crystal; space group; system; functional; remark; result; experiment
alpha-cristobalite silicon(IV) oxide(001) surface; -; 7.0 Å thick film; PBEsol; -; E_vac − E_CBM 4.5 eV; SiO2 (phase not stated): electron affinity = 0.9 eV
TiTa2W3; No. 10; -; PET-OMAD-S (machine-learned potential); -; formation energy from the elements 0.0 eV/atom; -
Al6Co2Ni; No. 162; -; MEAM (force field); doubtful: it relaxed to a cell whose proportions differ from the given one's by over 8%; compression modulus 119 GPa; -
ordered Sn0.375Si0.625; No. 215; -; PBEsol; -; formation energy from the elements 0.1 eV/atom; -
tetragonal zircon BiVO4; I41/amd; (110) surface, 10.5 Å film; PET-OMat-S (machine-learned potential); -; surface energy γ 0.5 J m⁻²; -
In2AlP2As(11-20) surface; No. 156; 8.3 Å thick film; PBEsol; doubtful: it includes the strain energy of another functional's geometry; surface energy γ 0.7 J m⁻²; -
B4 magnesium monosulfide; -; -; SCAN; -; "calculated largest Eg near the Fermi energy 4.157 eV; calculated gap between the highest occupied and lowest unoccupied levels 4.157 eV"; -
corundum-type Ti2O3; R-3c; (0001) surface, 4.6 Å film; PBEsol; -; surface energy γ 1.3 J m⁻²; -
CaC2-type lanthanum carbide; -; -; r²SCAN; -; "a 3.948 angstrom; lattice constant c 6.571 angstrom"; a = 3.94, c = 6.572 Å (body-centred tetragonal)
V2RhCoGe2(100) surface; No. 31; 7.4 Å thick film; PBEsol; -; work function Φ 4.7 eV; -
ScGa3C3(11-20) surface; No. 187; 8.6 Å thick film; r2SCAN+D3(BJ); -; E_vac − E_CBM 3.5 eV; -
BiSbSeTe2; Cm; As substituting for Te (site 1 of 4), 1 in 12; PBE+D3(BJ); -; substitution energy E_sub 0.7 eV; -
cubic indium mononitride; -; -; HSE06; -; calculated lowest direct band-gap energy E_dir 0.404 eV; band gap = 0.61 eV (zincblende, direct)
Al6P2NAs3; P31m; -; GFN1-xTB (tight binding); -; V/N 20 A^3/atom; -
ZrMo2WTe8; No. 6; -; optB88-vdW; -; average DOS within approximately ±0.4 eV of the Fermi level 0.520 states/eV per atom; -
AgAuIn2O4(11-20) surface; No. 187; 6.6 Å thick film; PBEsol; -; surface energy γ 0.9 J m⁻²; -